First-principles data

| Formula | Method | Remark | d_min(Ti–Si), adsorbate Ti to surface Si [Å] | d_min(I–Ti), adsorbate I to surface Ti [Å] | d_min(I–Si), adsorbate I to surface Si [Å] | Maximum Ti-I bond length within the adsorbate [Å] |
|---|---|---|---|---|---|---|
| TiI4/C54-TiSi2(111) (Si-terminated) | rev-vdW-DF2 | some starts fell apart, so it may be short-lived | 2.52 | 2.97 | 2.84 | 2.95 |